Compound & Space group & Case & Functional & Remark & Result \\
\hline
diamond cubic Si & Fd-3m & Mo on Si's site, neutral, 2 unpaired electrons & HSE06 (partly with r2SCAN force constants) + T-matrix and Boltzmann transport & the same calculation in r2SCAN missed its lab check; leaves out scattering by the defect's spin or reorientation; from a small supercell, whose images affect the defect strongly & number density of defects degrading the 300 K lattice thermal conductivity by 10% 2.9e+18 cm^-3; number density of defects degrading the 300 K lattice thermal conductivity by 50% 6.4e+19 cm^-3 \\
2H-aluminum nitride & - & point defect $\mathrm{Li_{Al}}$, neutral, 2 unpaired electrons, averaged over directions & r2SCAN + T-matrix and Boltzmann transport & this method missed its lab check; leaves out scattering by the defect's spin or reorientation; the change in the bonds probably reaches beyond the atoms calculated; rough, as its electronic state depends on the k-points & number density of defects degrading the 300 K lattice thermal conductivity by 10% 4.9e+18 cm^-3; number density of defects degrading the 300 K lattice thermal conductivity by 50% 6.1e+19 cm^-3 \\
diamond (carbon) & - & point defect $\mathrm{O_{C}}$, charge -1, 1 unpaired electron, no free-carrier scattering & PBEsol (partly with r2SCAN force constants) + T-matrix and Boltzmann transport & the same calculation in r2SCAN missed its lab check on dopants that give free carriers; leaves out scattering by the defect's spin or reorientation; rough, as its spin state depends on the k-points & number density of defects degrading the 300 K lattice thermal conductivity by 10% 1.7e+18 cm^-3; number density of defects degrading the 300 K lattice thermal conductivity by 50% 2.5e+19 cm^-3 \\
zinc-blende GaAs & F-43m & P on Ga's site, charge +1, 1 unpaired electron, no free-carrier scattering & r2SCAN + T-matrix and Boltzmann transport & this method missed its lab check on dopants that give free carriers; the defect's scattering is probably a little low; leaves out scattering by the defect's spin or reorientation & number density of defects degrading the 300 K lattice thermal conductivity by 10% 2.8e+18 cm^-3; number density of defects degrading the 300 K lattice thermal conductivity by 50% 5.8e+19 cm^-3 \\
alpha-aluminum oxide & - & point defect $\mathrm{C_{O}}$, charge -1, 1 unpaired electron, no free-carrier scattering, averaged over directions & PBEsol (partly with r2SCAN force constants) + T-matrix and Boltzmann transport & the same calculation in r2SCAN missed its lab check on dopants that give free carriers; the defect's scattering is probably a little low; leaves out scattering by the defect's spin or reorientation & number density of defects degrading the 300 K lattice thermal conductivity by 10% 1.6e+20 cm^-3 \\
corundum-type gallium(III) oxide & - & point defect $\mathrm{Sn_{Ga}}$, charge +1, no free-carrier scattering, averaged over directions & r2SCAN + T-matrix and Boltzmann transport & this method missed its lab check on dopants that give free carriers; the defect's scattering is probably a little low & number density of defects degrading the 300 K lattice thermal conductivity by 10% 3e+20 cm^-3 \\
ZnInGaO$_4$ (indium gallium zinc oxide) & R3m, No. 160 & point defect $\mathrm{Ca_{Zn}}$, ordered model, neutral, averaged over directions & r2SCAN + T-matrix and Boltzmann transport & this method missed its lab check; the real, disordered material conducts heat much less well & number density of defects degrading the 300 K lattice thermal conductivity by 10% 9.8e+19 cm^-3 \\
zinc-blende Ge$_{0.5}$Si$_{0.5}$ & - & point defect $\mathrm{C_{Ge}}$, ordered model, neutral & HSE06 (partly with r2SCAN force constants) + T-matrix and Boltzmann transport & the same calculation in r2SCAN missed its lab check; the real, disordered material conducts heat much less well & number density of defects degrading the 300 K lattice thermal conductivity by 10% 1e+19 cm^-3; number density of defects degrading the 300 K lattice thermal conductivity by 50% 1.5e+20 cm^-3 \\
wurtzite GaN & P63mc & As on Ga's site, neutral, averaged over directions & HSE06 (partly with r2SCAN force constants) + T-matrix and Boltzmann transport & the same calculation in r2SCAN missed its lab check & number density of defects degrading the 300 K lattice thermal conductivity by 10% 6.2e+18 cm^-3; number density of defects degrading the 300 K lattice thermal conductivity by 50% 9.5e+19 cm^-3 \\
3C-silicon carbide & - & point defect $\mathrm{Hf_{C}}$, neutral, Hf relaxed off the site, like an interstitial beside a vacancy & PBEsol (partly with r2SCAN force constants) + T-matrix and Boltzmann transport & the same calculation in r2SCAN missed its lab check; may not be converged in the phonon mesh; from a small supercell, whose images affect the defect strongly & number density of defects degrading the 300 K lattice thermal conductivity by 10% 1.4e+18 cm^-3; number density of defects degrading the 300 K lattice thermal conductivity by 50% 2.1e+19 cm^-3 \\
diamond-cubic germanium & Fd$\bar{3}$m, No. 227 & point defect $\mathrm{In_{Ge}}$, charge -1, no free-carrier scattering & r2SCAN + T-matrix and Boltzmann transport & this method missed its lab check on dopants that give free carriers & number density of defects degrading the 300 K lattice thermal conductivity by 10% 1.7e+19 cm^-3; number density of defects degrading the 300 K lattice thermal conductivity by 50% 4.8e+20 cm^-3 \\